La2Cu3InAl4 [P-4m2] by DFT (r2SCAN) -> real relative permittivity (n² − k²) at 633 nm 3.1, imaginary part of the dielectric constant at a wavelength of 633 nm 20